Simulation summary

trilithium arsenide (Li3As) [Fm-3m, #225], (110) slab, d_slab = 15.2 Å
functional: PET-OMat-S (machine-learned potential)
E_surf: 0.7 J m⁻²

AlTa [P-6m2, #187], (11-20) slab, d_slab = 7.3 Å
functional: r2SCAN
remark: doubtful: it includes the strain energy of another functional's geometry
E_surf: 2.2 J m⁻²

titanium (Ti) [Fm-3m, #225], (111) slab, d_slab = 14.2 Å
functional: vdW-DF-cx
remark: doubtful: it includes the strain energy of another functional's geometry
E_surf: 2.1 J m⁻²
experimental value: Ti (phase not stated): mean surface energy 1.7 J/m² (high temperature, printed temperature unit doubtful)

cubic tripotassium antimonide, (110) slab, d_slab = 8.7 Å
functional: optB88-vdW
remark: doubtful: it includes the strain energy of another functional's geometry
E_surf: 0.5 J m⁻²

C4Si [R-3m, #166], (10-11) slab, d_slab = 4.8 Å
functional: non-SCC DFTB+LJ (tight binding)
E_surf: 1.7 J m⁻²

Cd [Fm-3m], (111) surface, 7.6 Å film
functional: PET-OMat-S (machine-learned potential)
E_surf: 0.3 J m⁻²
experimental value: Cd (phase not stated): mean surface energy 0.675 J/m² (563 to 573 K)

CuAu2 [C2/c], (001) surface, 11.4 Å film
functional: LDA
remark: doubtful: it includes the strain energy of another functional's geometry
E_surf: 1.6 J m⁻²

IrMnB4 [Pmm2, #25], (110) slab, d_slab = 9.7 Å
functional: PET-OMat-S (machine-learned potential)
E_surf: 1.8 J m⁻²

FeB-type YNi [Pnma], (010) surface, 6.1 Å film
functional: PET-OMAD-S (machine-learned potential)
E_surf: 1.3 J m⁻²

CuAl2 [C2/m, #12], (100) slab, d_slab = 20.1 Å
functional: PBE
E_surf: 0.8 J m⁻²

KNaLi2Te2 [Pmma], (110) surface, 9.3 Å film
functional: PBE+D3(BJ)
remark: doubtful: it includes the strain energy of another functional's geometry
E_surf: 0.5 J m⁻²

LaNbO4 [I41/a], (001) surface, 8.8 Å film
functional: PBE
E_surf: 0.6 J m⁻²

B2 FeRh [Pm-3m], (110) surface, 6.4 Å film
functional: PBEsol
remark: doubtful: it includes the strain energy of another functional's geometry
E_surf: 2.3 J m⁻²

NiAuSn8 [C222], (010) surface, 17.1 Å film
functional: LDA
E_surf: 0.5 J m⁻²

orthorhombic tungsten diphosphide, (100) slab, d_slab = 9.5 Å
functional: PBE
remark: doubtful: it includes the strain energy of another functional's geometry
E_surf: 2.3 J m⁻²

SnSiO4 [Pmn2_1, #31], (100) slab, d_slab = 5.9 Å
functional: PBEsol+D3(BJ)
remark: doubtful: it includes the strain energy of another functional's geometry
E_surf: 1.4 J m⁻²